formula  symmetry  system  functional  remark  result
orthorhombic molybdenum nickel boride  -  -  PBEsol  -  near-Fermi-level density of states (DOS, window half-width ≈ 0.2 eV) 0.364 states/eV per atom
IrNi3Ge2Si2  Pm  As substituting for Si (6-fold site), 25% As  PBEsol  -  lattice parameter a 5.303 Å; b-axis length 3.443 Å; length of lattice vector c 5.829 Å; mean dopant–neighbour distance over the 6 closest atoms 2.464 Å; change in average atomic volume 1.561 %
In2PN  P-4m2  -  PBEsol  -  volume per atom 20.0 Å3/atom
rock-salt PbSe  Fm-3m  (110) surface, 8.8 Å film  HSE06  -  ionisation energy 5.12 eV
HfZr2S6  -  atomically thin sheet  r2SCAN  -  ionisation energy 6.78 eV
gallium nitride  -  (110) thin film, approximately 8 Å thick, with B on the outermost Ga sites  WC  -  calculated Eg (direct) 1.393 eV
monoclinic hafnium titanate  #4  neutral vacant O site (site 3 of 4), 24-atom host supercell, chemical potentials taken from the elemental phases  PBE  -  formation enthalpy 5.43 eV
tetragonal TiNbCo6  #123  -  PET-OMat-S (machine-learned potential)  -  volume per atom 11.8 Å3/atom
Sn3CSi12  P3m1  -  PBE  doubtful: it includes the strain energy of another functional's geometry  ΔHf 0.21 eV atom⁻¹
orthorhombic ZnGeAsP  #24  -  PBEsol  doubtful: it includes the strain energy of another functional's geometry  ΔE_mix vs. I-42d ZnGeAs2 and I-42d ZnGeP2 7.268 meV atom⁻¹
TiTaAlC  P-3m1  -  PET-OMat-S (machine-learned potential)  -  volume per atom 14.3 Å3/atom
monoclinic HfZr2N3  #12  -  PBE  -  near-Fermi-level density of states (DOS, window half-width ≈ 0.4 eV) 0.330 states/eV per atom
LaLuTe6  -  atomically thin sheet  RPBE  -  work function 4.75 eV
germanium(001)  -  H-passivated thin film, t = 5.8 Å  PBE  -  electron affinity χ 3.47 eV
orthorhombic Ga4AlPAs4  #44  -  r2SCAN  -  lattice parameter a 3.981 Å; b-axis length 19.89 Å; length of lattice vector c 5.620 Å; density ρ 4.750 g/cm3; average nearest-neighbour interatomic distance 2.420 Å; mean bond length at the Ga site for 4-fold coordination 2.440 Å
rhombohedral Mg2CdZnO4(11-20)  #166  7.7 Å thick film  PBEsol  -  electron affinity χ 4.17 eV